Calculated properties

[HSE06 on r²SCAN geometries] BAs (boron arsenide) (space group F-43m, no. 216), fully relaxed (001)[100] shear deformation (remark: on a coarse k-mesh that may miss the band edges): band-gap energy at the highest point of the r2SCAN stress–strain curve = 0.00 eV
[rev-vdW-DF2//r²SCAN+rVV10] clean Ge(111)-(2×2) with adatoms, neutral S atom on Ge's site, 1.66 nm² surface cell (remark: r2SCAN+rVV10 missed its lab check; the dopant has lost some of that site's bonds): energy change on moving the atom from the sixth atomic layer into an adatom's place, negative if favourable = -1.32 eV
[PBEsol (partly with r²SCAN force constants) + T-matrix and Boltzmann transport] ZnInGaO4 (indium gallium zinc oxide) (space group R3m, no. 160), Ag dopant on a Ga site, charge-neutral defect, ordered configuration, averaged over crystal directions (remark: the same calculation in r2SCAN missed its lab check; the real, disordered material conducts heat much less well): phononic thermal conductivity at 300 K with 1 × 10¹⁷ defects per cubic centimeter = 22.7 W/mK, lattice thermal conductivity at 300 K for a defect concentration of 1 × 10¹⁸ cm⁻³ = 22.6 W/mK, κL at 300 K with 1 × 10¹⁹ defects/cm³ = 21.9 W/mK, lattice thermal conductivity κL (300 K, 1e20 defects/cm³) = 18.4 W/mK, κph (T = 300 K, n_def = 1 × 10²¹ cm⁻³) = 11.4 W/mK
[DD-r²SCAN] Si (silicon), Ni–Se complex (Ni_i–Se_Si), spin-polarized, total moment 0 μB at charge state +2 and 1 μB at charge state +1 (remark: such values missed their lab check): vertical transition energy for radiative electron capture, initial charge state +2 = 0.71 eV, vertical photoionization energy for electron emission from charge state +1 = 0.82 eV, vertical optical emission energy, defect to valence band, charge +1 before capture = 0.33 eV, vertical photoionization energy for hole emission from charge state +2 = 0.44 eV
[HSE06 on r²SCAN geometries] amorphous In-Ga-Zn oxide (In:Ga:Zn = 5:1:3), O atom (of those within 4 Å) whose 1s level changes most at an O vacancy holding one H (charge -1; with two electrons trapped on metals) (remark: such values missed their lab check; a learned potential made the glass; most sites may ionize in a larger cell; most sites are probably less stable than at charge +1): unsigned ¹⁷O QCC (C_Q), avg. of 18 sites = 3.75 MHz, minimum magnitude of the ¹⁷O quadrupolar coupling constant C_Q over 18 sites = 1.99 MHz, upper end of the range of ¹⁷O C_Q magnitudes across 18 sites = 6.52 MHz, spread (1 s.d.) in the absolute value of the nuclear quadrupole coupling constant C_Q of ¹⁷O among 18 sites = 1.26 MHz, absolute value of C_Q(¹⁷O), averaged over the 4 sites with 2 In + 2 Zn coordination = 3.16 MHz, mean abs(C_Q) of ¹⁷O over 3 sites coordinated by 1 In, 1 Ga and 1 Zn = 5.20 MHz
[r2SCAN] O-vacancy–2H complex near the interface of an orthorhombic HfO2(100) layer on amorphous SiO2, within orthorhombic-phase HfO2 at a distance of 0.3 Å from interface 1 (remark: one site in one model; a metastable level in HSE06; the same calculation in HSE06 missed its lab check): trap energy above the o-HfO2 valence band maximum, +2/+1 transition = 3.91 eV, trap energy above the o-HfO2 valence band maximum, +1/0 transition = 2.03 eV
[r2SCAN] Ru (space group P63/mmc), free-standing 0.68 nm thick (11-20) film, 5 atomic layers, with 5 Cl atoms/nm² adsorbed in an ordered layer on the top face (remark: magnetic here, unlike the bulk, perhaps spuriously; functionals differ widely on its moments): DOS at EF per conductor atom = 1.15 states/(eV atom)
[r2SCAN] amorphous Ga-Zn-O with Ga:Zn = 2:1, O atom (bonded to 1 Ga and 3 Zn; 3.39 Å from the defect) at an O vacancy (charge 0; the missing O was bonded to 3 Ga; nearest metals Ga at 1.4 Å, Ga at 2.2 Å, Ga at 2.8 Å, Zn at 3.3 Å and Ga at 3.3 Å) (remark: such values missed their lab check; a learned potential made the glass): ¹⁷O quadrupole coupling constant (C_Q) = -2.23 MHz, electric-field-gradient (EFG) asymmetry η = 0.80
[LAK on r²SCAN geometries] amorphous In-Ga-Zn oxide (In:Ga:Zn = 4:1:1), O atom (bonded to 4 In; 3.31 Å from the defect) at an O vacancy (charge +2; the missing O was bonded to 2 In and 1 Ga; nearest metals Ga at 2.2 Å, In at 2.3 Å, In at 2.4 Å, Zn at 3.0 Å and In at 3.0 Å) (remark: such values missed their lab check; a learned potential made the glass; includes a lasting rearrangement of the glass): ¹⁷O quadrupole coupling constant (C_Q) = -2.05 MHz
[r2SCAN] interstitial C at the coincidence interface of RuAl(110) with O-terminated α-quartz SiO2(0001), one solute atom per 1.26 nm², matched at 10:6 surface cells, rotated by 0°, SiO2 strained by 1.1% and -1% (remark: not checked against measurements; an idealized interface, with no sites tried inside the SiO2; the partner has distorted; may not be fully relaxed; the host has moments that may be an artifact; the interface was relaxed in a higher electronic state): segregation energy of the most favorable segregation site, with respect to an interstitial site in bulk RuAl (negative for binding) = -0.74 eV
[r²SCAN+rVV10] hydroxylated α-cristobalite SiO2(101) (single silanols, 4.9 OH/nm²), band of the wag of NH2 bonded to N (mixed with the antisymmetric Mo-Cl stretch of Cl bonded to Mo; skeletal bend at Mo bonded to three Cl, N and O; one mode per cell) at the reacting site after the step O-MoCl4* + N2H4 → O-MoCl3(NHNH2)* + HCl (earlier: MoCl5 binds at O-H and loses Cl as HCl), cell area 1.6 nm² (remark: the product may have lower forms): proportion of the band due to the named motion = 50 %
[r²SCAN+rVV10] HBr adsorbed on GaN(10-10), with one NH2 on each top Ga and one H on each top N, coverage 1.01 per nm², reacted: split into Br (unbound) and H (on N), 1 Br-H bond opened (remark: not checked against measurements; other products may be lower): reactive chemisorption energy, gas-phase reference (negative = exothermic) = -1.81 eV
[r2SCAN] lateral Pt transport along the coincidence interface of the (111) face of Cu with the Si-terminated (111) face of 3C-SiC, surface cell ratio 13:9, misorientation 13.9°, ε1 = -1.4% and ε2 = -1.4% in SiC (remark: this method missed its lab check; an idealized interface): segregation energy referenced to the solute's lowest-energy site in bulk Cu (negative values favor segregation) = -0.50 eV
[PBEsol] Ta (space group Im-3m), randomly placed Hf atoms on Ta sites, 12.0 per 100 lattice sites: electronic density of states at the Fermi energy, N(EF) = 1.3 states/(eV atom)
[r2SCAN] amorphous In-Ga oxide (In:Ga = 3:1), 13 O atoms (those within 4 Å of the defect) at an O vacancy (charge 0; the missing O was bonded to 3 In and 1 Ga; nearest metals In at 1.8 Å, In at 2.0 Å, Ga at 2.1 Å, In at 2.7 Å and Ga at 3.7 Å) (remark: not checked against measurements; a learned potential made the glass; it may ionize in a larger cell): mean initial-state ΔEB(O 1s) relative to the same atoms with no defect = 0.04 eV
[r²SCAN ΔSCF] monoclinic hafnia, Nb–La complex (Nb_Hf–La_Hf), charge 0, atom: O with 1 Nb at 1.95 Å and 2 Hf at 2.13 to 2.18 Å, 1.9 Å from the defect (remark: such values missed their lab check): O 1s XPS chemical shift vs. the equivalent site in the defect-free crystal = 0.40 eV, O 1s core-level binding energy shift relative to the average over O sites in the perfect crystal = 0.16 eV, initial-state contribution to the O 1s core-level shift relative to the same site in the perfect crystal = 0.65 eV, screening contribution to the O 1s binding-energy shift with respect to the corresponding site in the pristine crystal = -0.25 eV
[LDA] polar orthorhombic (Pca21) ZrO2 with Zn on 3.12% of the cation sites and compensating vacancies on 1.56% of the O sites, (001) film at 0% biaxial strain, one quasi-random Zr31ZnO63 cell, uniform polarization reversal with oxygen crossing the cation planes, through Pbcm (remark: not checked against measurements): energy barrier to polarisation reversal, ΔEb = 125.8 meV per formula unit, total energy change on polarization reversal with the dopant configuration frozen = 0.0 meV per formula unit, spontaneous polarization Ps (half the switched charge along c) = 65.9 μC/cm2
[optB86b-vdW] bilayer of GaSe-type GaInS2 (S-In-Ga-S from the bottom) on SnSe2 midway between AbC AccA and AbC BaaB stacking, sites labeled bottom to top, uppercase for anions and lowercase for cations, strained to the same lattice parameter (remark: not checked against measurements; sensitive to the choice of valence shells): energy relative to AbC AccA stacking = 17.15 meV per unit cell, interlayer distance between facing atomic planes = 3.157 angstrom
[HSE06] CuAu-I ordered InGaAs2, Ir dopant on a Ga site, chemically ordered alloy, most stable configuration at every charge state (remark: not checked against measurements): E_f(strained) − E_f(unstrained) for q = +2 at EF = E_VBM, hydrostatic ΔV/V0 = -1.5% = 2 meV, E_f(strained) − E_f(unstrained) for q = +2 at EF = E_VBM, hydrostatic ΔV/V0 = +1.5% = -4 meV, ΔE_form (-2% biaxial strain, (001) plane, q = +2, EF at VBM) = 125 meV, ΔE_form (+2% biaxial strain, (001) plane, q = +2, EF at VBM) = -57 meV, ΔE_form (-1% strain, uniaxial stress ∥ [100] of tetragonal cell, q = +2, EF at VBM, most stable orientation) = 107 meV, ΔE_form (+1% strain, uniaxial stress ∥ [100] of tetragonal cell, q = +2, EF at VBM, most stable orientation) = 39 meV
[r2SCAN] amorphous mixed oxide of indium, gallium and zinc in the atomic proportions 1:2:1, Zn atom (bonded to 4 O; 3.93 Å from the defect) at an O vacancy holding one H (charge -1; as H on metal; the missing O was bonded to 2 In and 1 Ga; nearest metals Zn at 1.6 Å, Ga at 1.7 Å, In at 2.3 Å, In at 2.5 Å and In at 3.7 Å) (remark: such values missed their lab check; a learned potential made the glass; metals trap two of the electrons, and in HSE06 such forms are almost never as stable as charge +1): C_Q(⁶⁷Zn) = 17.9 MHz, electric-field-gradient (EFG) asymmetry η = 0.19
[PW6B95-D3(BJ)//ωB97X-D3(BJ)] the reactant complex of the gas-phase ligand exchange Sn(N(CH3)2)4 + BH3 → SnH(N(CH3)2)3 + BH2N(CH3)2, singlet (remark: not checked against measurements): ΔH(298 K) relative to separated reactants = -169.4 kJ/mol
[PBEsol on HSE06 geometries] AlN (aluminum nitride), Sc–Be complex (Sc_Al–Be_Al), charge 0, spin 1/2, about C1 symmetry, nucleus: Al with 4 N at 1.86 to 1.89 Å, 1.89 Å from the atom with the most spin (remark: the isotropic part lacks core polarization): ²⁷Al isotropic hyperfine coupling constant = -20.7 MHz, ²⁷Al dipolar hyperfine coupling b (A∥ = a_iso + 2b) = 0.79 MHz
[ωB97M-V/SMD//B3LYP-D4] the second transition state in the aqueous cleavage of the Si-O bond of Si(OH)2F-OSi(OH)3 (a cluster model of SiO2) by HF2⁻, 1 further explicit water, etchant at 1 mol/L, associative path; at this point: Si-O breaks and H transfer: bond order (Wiberg) of the Si–O linkage to the departing fragment = 0.35, IAO net charge q(Si) of the central atom = 1.97 e, IAO charge q(O) of the leaving atom = -0.92 e
[ωB97X-D3(BJ)] product complex of the gas-phase protolysis Rh(EtCp)(CO)2 + HBr → RhBr(CO)2 + EtCpH, singlet; EtCpH: 1-ethylcyclopentadiene: entropy relative to the separated reactants at 298 K and 1 bar = -141.3 J/(mol K), sum of Hirshfeld atomic charges Σq over the fragment from reactant 1 = 0.28 e